First-principles data

At the AM05 level, SnPbO3 (Amm2) (-2.4% biaxial strain in the (001) plane) shows a hole mass (harmonic mean over directions) of 0.869 m_e, an energy relative to the unstrained cell of 13.46 meV/atom and a mean in-plane stress, positive in tension of -6.557 GPa. According to LDA, orthorhombic AlBAs₂ (Pmm2) (remark: doubtful: the gap is so narrow that the bands may be inverted) has a hole mass (harmonic mean over directions) of 0.440 m_e.